{"compound": "amorphous InGaZnO4 with a low mass density of 4.75 g cm⁻³", "system": "O atom (bonded to 1 In, 1 Ga and 1 Zn; 2.91 Å from the defect) at interstitial H (charge -1; as a hydroxyl; nearest metals Ga at 2.5 Å, Zn at 2.7 Å, In at 2.8 Å, In at 3.1 Å and In at 3.1 Å)", "method": "LAK on r2SCAN geometries", "remark": "such values missed their lab check; a learned potential made the glass; metals trap two of the electrons, and in HSE06 such forms are almost never as stable as charge +1; includes a lasting rearrangement of the glass; the sign means little, as η is near 1", "quadrupole coupling C_Q of ¹⁷O [MHz]": 4.70}